DFT results

* oxygen vacancy (V_O) in the vicinity of the HfO2/GaN(0001) interface, interface 2 between GaN (N face, (000-1)) and amorphous HfO2, 3.9 Å into the HfO2, 4 Hf nearest neighbours: HISS (remark: one site in one model; one charge is only metastable; the glass itself may hold the carrier; the defect moves or rebonds away from this site; a lower structure may be missing; the same calculation in HSE06 missed its lab check) E(+2/+1) − EV, with EV of GaN 4.79 eV
* C on Ga's site with added H near the interface of Al2O3 on GaN(0001), 1.3 Å deep in GaN, interface 1, Ga-face (0001) GaN/Al2O3: TASK (remark: one site in one model; the passivant doesn't stay bonded at the defect; includes a wider rearrangement of the stack; the same calculation in HSE06 missed its lab check) E(0/-2) − EV, with EV of GaN 3.04 eV